{"compound": "SrSnO3/LaSc0.75Lu0.25O3 on SrSnO3(001)", "method": "a dielectric-dependent hybrid + spin-orbit coupling", "remark": "this method failed a lab check: barrier for electrons", "conduction band offset of the second layer with respect to the first layer [eV]": 2.635}
{"compound": "Zn0.625Mg0.375S0.4375Te0.5625/Cd0.25Mg0.75Se on InP(001)", "method": "HSE06 + spin-orbit coupling", "conduction band offset of the second layer with respect to the first layer [eV]": -0.356, "valence band offset of the first layer with respect to the second layer [eV]": 0.891, "calculated E_g(first layer) [eV]": 2.320, "calculated E_g(second layer) [eV]": 2.855}
{"compound": "GaAsP (68.75% P)/InGaP (87.5% In) heterojunction (substrate: GaAs(001))", "method": "HSE06 + spin-orbit coupling", "conduction band offset of the second layer with respect to the first layer [eV]": -0.300, "valence band offset of the first layer with respect to the second layer [eV]": 0.137, "calculated E_g(first layer) [eV]": 1.656, "calculated E_g(second layer) [eV]": 1.493}
{"compound": "GaAs/AlP on GaAs(001)", "method": "HSE06 + spin-orbit coupling", "conduction band offset of the second layer with respect to the first layer [eV]": -0.337, "valence band offset of the first layer with respect to the second layer [eV]": 0.919, "calculated E_g(first layer) [eV]": 1.304, "calculated E_g(second layer) [eV]": 1.886}
{"compound": "KTa0.25Nb0.75O3/CaZrO3 heterojunction (substrate: SrTiO3(001))", "method": "a dielectric-dependent hybrid + spin-orbit coupling", "remark": "this method failed a lab check: barrier for electrons", "conduction band offset of the second layer with respect to the first layer [eV]": 2.915}
{"compound": "PbHfO3/BaSnO3 on SrHfO3(001)", "method": "a dielectric-dependent hybrid + spin-orbit coupling", "remark": "this method failed a lab check: barrier for electrons", "conduction band offset of the second layer with respect to the first layer [eV]": -1.572}
{"compound": "InP/InGaAs (50% In) heterojunction (substrate: InP(110))", "method": "HSE06 + spin-orbit coupling", "conduction band offset of the second layer with respect to the first layer [eV]": -0.295, "valence band offset of the first layer with respect to the second layer [eV]": -0.446, "calculated E_g(first layer) [eV]": 1.384, "calculated E_g(second layer) [eV]": 0.644}
{"compound": "PbZr0.25Hf0.75O3/Sr0.5Pb0.5SnO3 heterojunction (substrate: PbZr0.5Hf0.5O3(001))", "method": "a dielectric-dependent hybrid + spin-orbit coupling", "remark": "this method failed a lab check: barrier for electrons", "conduction band offset of the second layer with respect to the first layer [eV]": -0.672}
{"compound": "AlAsSb (31.25% Sb)/InGaAs (50% In) heterojunction (substrate: InP(001))", "method": "HSE06 + spin-orbit coupling", "conduction band offset of the second layer with respect to the first layer [eV]": -0.753, "valence band offset of the first layer with respect to the second layer [eV]": -0.118, "calculated E_g(first layer) [eV]": 1.523, "calculated E_g(second layer) [eV]": 0.652}
{"compound": "β-(Al0.625Ga0.375)2O3/β-(Al0.375Ga0.625)2O3 heterojunction (substrate: β-(Al0.375Ga0.625)2O3(010))", "method": "a dielectric-dependent hybrid + spin-orbit coupling", "conduction band offset of the second layer with respect to the first layer [eV]": -0.543, "calculated E_g(first layer) [eV]": 6.595, "calculated E_g(second layer) [eV]": 5.973}
{"compound": "Al0.625Ga0.375As/GaAs on GaAs(110)", "method": "HSE06 + spin-orbit coupling", "conduction band offset of the second layer with respect to the first layer [eV]": -0.293, "valence band offset of the first layer with respect to the second layer [eV]": -0.354, "calculated E_g(first layer) [eV]": 1.952, "calculated E_g(second layer) [eV]": 1.304}
{"compound": "In0.25Al0.25Ga0.5As/InP heterojunction (substrate: InP(001))", "method": "HSE06 + spin-orbit coupling", "conduction band offset of the second layer with respect to the first layer [eV]": -0.049, "valence band offset of the first layer with respect to the second layer [eV]": 0.389, "calculated E_g(first layer) [eV]": 1.044, "calculated E_g(second layer) [eV]": 1.384}
{"compound": "In0.0625Al0.0625Ga0.875As/GaAs heterojunction (substrate: GaAs(001))", "method": "HSE06 + spin-orbit coupling", "conduction band offset of the second layer with respect to the first layer [eV]": 0.045, "valence band offset of the first layer with respect to the second layer [eV]": -0.004, "calculated E_g(first layer) [eV]": 1.264, "calculated E_g(second layer) [eV]": 1.304}
{"compound": "Al0.4375Ga0.5625As0.4375Sb0.5625/InAlAs (50% In) heterojunction (substrate: InP(001))", "method": "HSE06 + spin-orbit coupling", "conduction band offset of the second layer with respect to the first layer [eV]": -0.420, "valence band offset of the first layer with respect to the second layer [eV]": 0.565, "calculated E_g(first layer) [eV]": 1.284, "calculated E_g(second layer) [eV]": 1.429}
{"compound": "Ba0.5Sr0.5TiO3/SrSn0.75Ti0.25O3 on SrTiO3(001)", "method": "a dielectric-dependent hybrid + spin-orbit coupling", "remark": "this method failed a lab check: barrier for electrons", "conduction band offset of the second layer with respect to the first layer [eV]": 1.421}
{"compound": "AlGaAs (6.25% Al)/GaAsP (12.5% P) heterojunction (substrate: GaAs(001))", "method": "HSE06 + spin-orbit coupling", "conduction band offset of the second layer with respect to the first layer [eV]": 0.030, "valence band offset of the first layer with respect to the second layer [eV]": -0.003, "calculated E_g(first layer) [eV]": 1.373, "calculated E_g(second layer) [eV]": 1.401}